Sc5SbSe4 (space group Immm) was studied in r2SCAN+SOC (remark: doubtful: it includes the strain energy of another functional's geometry), where its formation energy equals -1.67 eV per atom.
A copper atom occupying a zinc lattice site (Cu_Zn) in Ti3ZnN (space group Cmcm, orthorhombic) (25% Cu) was studied in DFT-LDA, where its density of states within about 0.4 eV of the Fermi level equals 0.755 states/eV per atom.
Within r2SCAN+rVV10, neutral nickel on the zinc site (Ni_Zn) in ordered Mg0.5Zn0.5Ni2 (space group F-43m, cubic) (24-atom cell, from the pure elements) is found to have a formation energy of 0.80 eV.
IrAu2Zn5 (space group Fmmm, orthorhombic) was studied in DFT (PBEsol), where its lattice constant a equals 5.624 Å, its lattice constant b equals 5.635 Å, its lattice constant c equals 14.58 Å, its density equals 13.12 g/cm³, its mean distance to the nearest neighbour equals 2.661 Å and its mean distance from Ir to its 12 nearest neighbours equals 2.698 Å.
Y substituting for Sc in Sc2HfN2 (space group R-3m) (1 in 14) was studied in vdW-DF2, where its density of states within about 0.4 eV of the Fermi level equals 0.592 states/eV per atom.
A neutral vacancy on the aluminum sublattice (V_Al) (9-fold site) in FeAl3Si2 (space group I4cm, tetragonal) (24-atom cell, from the pure elements) was studied in AM05 (remark: doubtful: it includes the strain energy of another functional's geometry), where its formation energy equals 1.53 eV.
Within r2SCAN+D3(BJ), a nitrogen atom occupying a phosphorus lattice site (N_P) (site 3 of 4) in AlB3P4 (space group R3m, rhombohedral) (1 in 16) (remark: doubtful: it includes the strain energy of another functional's geometry) is found to have a substitution energy of -2.71 eV.
Within r2SCAN meta-GGA, a neutral interstitial nitrogen atom (N_i) in NbIn (space group I4/mmm, tetragonal) (24-atom cell) is found to have a largest shift of a host atom of 0.231 Å.
Within DFT (PBEsol), FeCo6Ni5 (space group Immm) is found to have a volume of 10.5 Å³ per atom.
Within HSE06 hybrid DFT, ordered PbTe0.1S0.1Se0.8 (space group P-1, triclinic) is found to have an energy of mixing from Pb5SSe4 and Pb5TeSe4 in the C2/m structure of 3.674 meV/atom.
the (1 0 0) Y5P4S surface (space group I4/m, tetragonal) (8.8 Å film) was studied in DFT-LDA, where its work function equals 3.72 eV.
Within DFT (PBEsol), FeIr2Pt (space group I-4m2, tetragonal) is found to have a longitudinal speed of sound in a polycrystal of 5.068 km/s, a transverse speed of sound in a polycrystal of 2.808 km/s and an elastic Debye temperature of 389.2 K.
Within r2SCAN meta-GGA, the (11-20) TaWMo2C4 surface (space group P3m1, trigonal) (4.4 Å film) is found to have a surface energy of 3.51 J/m².
Within MACE-MPA-0 (machine-learned potential), the (1 0 0) CoPt2Cu4 surface (space group Immm, orthorhombic) (4.0 Å film) is found to have a surface energy of 1.71 J/m².
Within PET-OMat-S (machine-learned potential), the (1 1 0) LaY5Al4 surface (space group P4/mmm, tetragonal) (7.5 Å film) (remark: doubtful: the cell's symmetry or starting geometry may have kept it from a lower structure) is found to have a surface energy of 0.95 J/m².
A sulfur atom occupying an oxygen lattice site (S_O) in magnesium orthogermanate (space group Fd-3m, cubic) (1 in 32) was studied in r2SCAN meta-GGA, where its computed widest gap near the Fermi level equals 2.940 eV and its computed gap between filled and empty levels equals 2.940 eV. Experiment gives Mg2GeO4 (spinel, Fd-3m) an optical gap of 5.1 eV (film, spectroscopic ellipsometry).
Within DFT (PBEsol), La2Pd2Au3 (space group C2/m, monoclinic) is found to have a density of states within about 0.4 eV of the Fermi level of 0.483 states/eV per atom.
A neutral vacancy on the boron sublattice (V_B) in BSF (space group P2_1/m, monoclinic) (24-atom cell) was studied in rVV10 (remark: doubtful: the moment doesn't fit the electron count, so bands are partly filled on this k-mesh), where its computed widest gap near the Fermi level equals 1.726 eV and its computed gap between filled and empty levels equals 0.000 eV.
A bismuth atom occupying an arsenic lattice site (Bi_As) in CuAsTe3 (space group P2_1, monoclinic) (1 in 8) was studied in optB88-vdW (remark: doubtful: it includes the strain energy of another functional's geometry), where its substitution energy equals -0.39 eV.
HfTeHI (space group R3m) was studied in r2SCAN+D3(BJ), where its computed widest gap near the Fermi level equals 1.679 eV and its computed gap between filled and empty levels equals 1.679 eV.
Neutral tin on the gallium site (Sn_Ga) in Nb5GaSn2 (space group C2/c, monoclinic) (32-atom cell, from the pure elements) was studied in DFT (PBEsol), where its formation energy equals 0.86 eV.
Ni substituting for Al (11-fold site) in Cu2Al3 (space group P-3m1) (1 in 18) was studied in DFT (PBEsol) (remark: doubtful), where its substitution energy equals -0.85 eV.
A sheet of Mg2NiBr6 (space group C2/m) (1 layer) was studied in r2SCAN+rVV10, where its mean electron effective mass equals 2.49 electron masses.
Within r2SCAN+rVV10, the (11-20) SrNiAl2 surface (space group R3m, rhombohedral) (4.2 Å film) is found to have a surface energy of 1.19 J/m².